Simulation summary

Within r2SCAN + T-matrix, an antimony atom occupying a beryllium lattice site (SbBe) in alpha-beryllium oxide (in the q = +1 charge state) (remark: not checked against measurements; the defect's scattering is probably a little low; a charged defect's resonance can depend on the cell's size) is found to have a lowest resonant phonon-scattering frequency (sharp or broad, from the scattering phase shifts) of 1.8 THz.

Within r2SCAN + T-matrix, a zinc atom occupying a silicon lattice site (ZnSi) in 4H-silicon carbide (#186) (polytype: 4H, site: Si (hexagonal), charge: -1, unpaired electrons: 1) (remark: not checked against measurements; the defect's scattering is probably a little low; a charged defect's resonance can depend on the cell's size; leaves out scattering by the defect's spin or reorientation; rough, as its electronic state depends on the k-points) is found to have a lowest resonant phonon-scattering frequency (sharp or broad, from the scattering phase shifts) of 4.9 THz.

The sodium interstitial (Na_i) in wurtzite aluminum nitride (in the q = +1 charge state) was studied in r2SCAN + T-matrix (remark: not checked against measurements; the defect's scattering is probably a little low; a charged defect's resonance can depend on the cell's size), where its lowest resonant phonon-scattering frequency (sharp or broad, from the scattering phase shifts) equals 7.2 THz.

Within r2SCAN + T-matrix, the silicon interstitial (Si_i) in indium gallium zinc oxide (#160) (ordered model, q = +4) (remark: not checked against measurements; the defect's scattering is probably a little low; a charged defect's resonance can depend on the cell's size; the real, disordered material conducts heat much less well; rough, as an atom is too loosely held to be harmonic; its structure depends on the supercell's size) is found to have a lowest resonant phonon-scattering frequency (sharp or broad, from the scattering phase shifts) of 0.80 THz.

Within r2SCAN + T-matrix, the phosphorus interstitial (P_i) in beta-silicon nitride (#176) (+2 charge state with 1 unpaired e⁻) (remark: not checked against measurements; the defect's scattering is probably a little low; a charged defect's resonance can depend on the cell's size; leaves out scattering by the defect's spin or reorientation; this method makes the pure crystal's conductivity far too high) is found to have a lowest resonant phonon-scattering frequency (sharp or broad, from the scattering phase shifts) of 4.1 THz.

Within r2SCAN + T-matrix, a chromium atom occupying a tin lattice site (CrSn) in rutile tin dioxide (#136) (neutral charge state, spin magnetic moment 2 μB) (remark: not checked against measurements; leaves out scattering by the defect's spin or reorientation) is found to have a lowest resonant phonon-scattering frequency (sharp or broad, from the scattering phase shifts) of 4.3 THz.

Within PBEsol (partly with r2SCAN force constants) + T-matrix, the boron interstitial (B_i) in diamond cubic silicon (in the q = -1 charge state) (remark: not checked against measurements; rough, as its electronic state depends on the k-points; sensitive to a small gap between the defect's levels) is found to have a lowest resonant phonon-scattering frequency (sharp or broad, from the scattering phase shifts) of 2.6 THz.

Within HSE06 (partly with r2SCAN force constants) + T-matrix, the iron interstitial (Fe_i) in cubic gallium arsenide (neutral charge state, spin magnetic moment 2 μB) (remark: not checked against measurements; leaves out scattering by the defect's spin or reorientation) is found to have a lowest resonant phonon-scattering frequency (sharp or broad, from the scattering phase shifts) of 3.6 THz.

A molybdenum substitutional (MoC) in cubic diamond (carbon) (net charge +2, off-centre Mo in the optimised geometry) was studied in PBEsol (partly with r2SCAN force constants) + T-matrix (remark: not checked against measurements; from a small supercell, whose images affect the defect strongly), where its lowest resonant phonon-scattering frequency (sharp or broad, from the scattering phase shifts) equals 7.3 THz.

A substitutional Zn impurity at the B site in BN (F-43m) (charge +1, 2 unpaired electrons) was studied in PBEsol (partly with r2SCAN force constants) + T-matrix (remark: not checked against measurements; the defect's scattering is probably a little low; a charged defect's resonance can depend on the cell's size; leaves out scattering by the defect's spin or reorientation; rough, as its spin state depends on the k-points), where its lowest resonant phonon-scattering frequency (sharp or broad, from the scattering phase shifts) equals 6.3 THz.

The phosphorus interstitial (P_i) in diamond-cubic germanium (#227) (in the q = +1 charge state) was studied in HSE06 (partly with r2SCAN force constants) + T-matrix (remark: not checked against measurements; from a small supercell, whose images affect the defect strongly), where its lowest resonant phonon-scattering frequency (sharp or broad, from the scattering phase shifts) equals 1.2 THz.

A calcium atom occupying a hafnium lattice site (CaHf) in baddeleyite-type hafnium oxide (in the q = -2 charge state) was studied in r2SCAN + T-matrix (remark: not checked against measurements; the defect's scattering is probably a little low; a charged defect's resonance can depend on the cell's size; the host's anharmonic force constants fit less well than usual), where its lowest resonant phonon-scattering frequency (sharp or broad, from the scattering phase shifts) equals 4.5 THz.

Within PBEsol (partly with r2SCAN force constants) + T-matrix, a sulfur atom occupying an oxygen lattice site (SO) in rock-salt magnesium oxide (neutral charge state) (remark: not checked against measurements) is found to have a lowest resonant phonon-scattering frequency (sharp or broad, from the scattering phase shifts) of 6.7 THz.

A gold atom occupying a gallium lattice site (AuGa) in beta-gallium oxide (#12) (octahedral Ga site, neutral charge state) was studied in HSE06 (partly with r2SCAN force constants) + T-matrix (remark: not checked against measurements), where its lowest resonant phonon-scattering frequency (sharp or broad, from the scattering phase shifts) equals 3.2 THz.

An yttrium atom occupying a silicon lattice site (YSi) in zinc-blende GeSi (off-center yttrium in the +1 charge state, ordered host model) was studied in r2SCAN + T-matrix (remark: not checked against measurements; rough, as its electronic state depends on the k-points; the real, disordered material conducts heat much less well; sensitive to a small gap between the defect's levels), where its lowest resonant phonon-scattering frequency (sharp or broad, from the scattering phase shifts) equals 1.4 THz.

The oxygen interstitial (O_i) in cubic boron arsenide (#216) (neutral charge state) was studied in r2SCAN + T-matrix (remark: not checked against measurements; rough, as an atom is too loosely held to be harmonic), where its lowest resonant phonon-scattering frequency (sharp or broad, from the scattering phase shifts) equals 1.5 THz.